Calculated properties

Within G₀W₀@r²SCAN, Sc4(SO4)5(S2O3) (P1) is found to have a calculated E$_{g}$,dir − E$_{g}$ (G0W0, no excitonic effects) of 0.01 eV.